r2SCAN run on lanthanum bismuth oxide La2Bi4O9 (space group P-3c1) (remark: has imaginary modes) finished: min. phonon freq. (imag. as negative) = -92 cm^-1, maximum phonon frequency = 587 cm^-1
r²SCAN+rVV10 run on silver dicyanamide (AgC2N3) (space group Pnma) (remark: has imaginary modes) finished: min. phonon freq. (imag. as negative) = -66 cm^-1, maximum phonon frequency = 2350 cm^-1, zone-center wavenumber νLO of the highest longitudinal mode = 2350 cm^-1
r2SCAN run on nepheline (Al4Na3KSi4O16) (remark: has imaginary modes) finished: min. phonon freq. (imag. as negative) = -51 cm^-1, maximum phonon frequency = 1138 cm^-1, zone-center wavenumber νLO of the highest longitudinal mode = 1138 cm^-1
r2SCAN run on Al2Ge2O7 (space group P21/c) (remark: has imaginary modes) finished: min. phonon freq. (imag. as negative) = -45 cm^-1, maximum phonon frequency = 1105 cm^-1, zone-center wavenumber νLO of the highest longitudinal mode = 1105 cm^-1
r2SCAN run on lanthanum yttrium aluminum oxide La7YAl8O24 (space group Pm-3m) (remark: has imaginary modes) finished: min. phonon freq. (imag. as negative) = -144 cm^-1, maximum phonon frequency = 801 cm^-1
r2SCAN run on zinc nickel chromium selenide ZnNiCr4Se8 (space group F-43m) (remark: has imaginary modes) finished: min. phonon freq. (imag. as negative) = -61 cm^-1
r²SCAN+U run on calcium manganese fluoride CaMn2F10 (space group C2) (remark: has imaginary modes) finished: min. phonon freq. (imag. as negative) = -52 cm^-1, maximum phonon frequency = 774 cm^-1, zone-center wavenumber νLO of the highest longitudinal mode = 774 cm^-1
r2SCAN run on TaBa5N4F2 (space group Amm2) (remark: has imaginary modes) finished: min. phonon freq. (imag. as negative) = -52 cm^-1
r2SCAN run on Ca3V2O8 (space group R-3m) (remark: has imaginary modes) finished: min. phonon freq. (imag. as negative) = -121 cm^-1, maximum phonon frequency = 1012 cm^-1, zone-center wavenumber νLO of the highest longitudinal mode = 1012 cm^-1
r²SCAN+U run on zinc iron tin fluoride ZnFeSnF6 (space group C2) (remark: has imaginary modes) finished: min. phonon freq. (imag. as negative) = -24 cm^-1, maximum phonon frequency = 489 cm^-1, zone-center wavenumber νLO of the highest longitudinal mode = 489 cm^-1
r2SCAN run on Sr3Ag2Sc2O5S2 (space group I4/mmm) (remark: has imaginary modes) finished: min. phonon freq. (imag. as negative) = -65 cm^-1, maximum phonon frequency = 813 cm^-1, zone-center wavenumber νLO of the highest longitudinal mode = 813 cm^-1
r²SCAN+rVV10 run on thallium uranium sulfide TlUS3 (space group Pm-3m) (remark: has imaginary modes) finished: min. phonon freq. (imag. as negative) = -66 cm^-1, maximum phonon frequency = 437 cm^-1, zone-center wavenumber νLO of the highest longitudinal mode = 397 cm^-1
r2SCAN run on PdAgTeO6 (space group P-31c) (remark: has imaginary modes) finished: min. phonon freq. (imag. as negative) = -54 cm^-1
r2SCAN run on V2AgAsO8 (space group P-3m1) (remark: has imaginary modes) finished: min. phonon freq. (imag. as negative) = -113 cm^-1, maximum phonon frequency = 1047 cm^-1, zone-center wavenumber νLO of the highest longitudinal mode = 1047 cm^-1
r2SCAN run on Sr2RhO4 (space group I4/mmm) (remark: has imaginary modes) finished: min. phonon freq. (imag. as negative) = -137 cm^-1
r²SCAN+U run on Bi2MnF8 (space group C2/m) (remark: has imaginary modes) finished: min. phonon freq. (imag. as negative) = -50 cm^-1, maximum phonon frequency = 469 cm^-1, zone-center wavenumber νLO of the highest longitudinal mode = 469 cm^-1
r2SCAN run on CaCuScTeS2 (space group Cmcm) (remark: has imaginary modes) finished: min. phonon freq. (imag. as negative) = -14 cm^-1, maximum phonon frequency = 336 cm^-1, zone-center wavenumber νLO of the highest longitudinal mode = 336 cm^-1
r²SCAN+U run on MnKHP3O10 (space group C2/c) (remark: has imaginary modes) finished: min. phonon freq. (imag. as negative) = -411 cm^-1, maximum phonon frequency = 1448 cm^-1, zone-center wavenumber νLO of the highest longitudinal mode = 1448 cm^-1
r2SCAN run on Ba3CaTi2O8 (space group P-3m1) (remark: has imaginary modes) finished: min. phonon freq. (imag. as negative) = -79 cm^-1, maximum phonon frequency = 896 cm^-1, zone-center wavenumber νLO of the highest longitudinal mode = 896 cm^-1
r²SCAN+rVV10 run on DyPo (space group Fm-3m) (remark: has imaginary modes) finished: min. phonon freq. (imag. as negative) = -37 cm^-1, maximum phonon frequency = 129 cm^-1
r²SCAN+U run on chromium titanium fluoride CrTiF6 (space group C2/m) (remark: has imaginary modes) finished: min. phonon freq. (imag. as negative) = -40 cm^-1, maximum phonon frequency = 701 cm^-1, zone-center wavenumber νLO of the highest longitudinal mode = 701 cm^-1
r²SCAN+U run on BiMo2F11 (space group Ibam) (remark: has imaginary modes) finished: min. phonon freq. (imag. as negative) = -40 cm^-1, maximum phonon frequency = 656 cm^-1
r2SCAN run on GdCOB (Ca4GdO(BO3)3) (space group Cm) (remark: has imaginary modes) finished: min. phonon freq. (imag. as negative) = -21 cm^-1, maximum phonon frequency = 1365 cm^-1, zone-center wavenumber νLO of the highest longitudinal mode = 1357 cm^-1
r²SCAN+U run on CuMgNiF6 (space group P42nm) (remark: has imaginary modes) finished: min. phonon freq. (imag. as negative) = -18 cm^-1, maximum phonon frequency = 582 cm^-1, zone-center wavenumber νLO of the highest longitudinal mode = 582 cm^-1